First-principles data

When InMg (space group R3̄m, no. 166) is calculated with DFT (r2SCAN), the magnesium electric field gradient (Vzz) is -0.39 ×10²¹ V/m², the EFG asymmetry (Mg) is 0.05, the magnitude of the Mg quadrupole coupling constant is 1.86 MHz, the frequency of the uppermost Mg NQR line is 0.559 MHz, the indium electric field gradient (Vzz) is -14.3 ×10²¹ V/m² and the EFG asymmetry (In) is 0.01.
We ran DFT (r2SCAN) on CuScS2 (space group C2/m) and found that its copper electric field gradient (Vzz) is 3.48 ×10²¹ V/m², its EFG asymmetry (Cu) is 0.06, its magnitude of the Cu quadrupole coupling constant is 18.5 MHz, its frequency of the uppermost Cu NQR line is 9.27 MHz, its scandium electric field gradient (Vzz) is -0.43 ×10²¹ V/m² and its EFG asymmetry (Sc) is 0.67.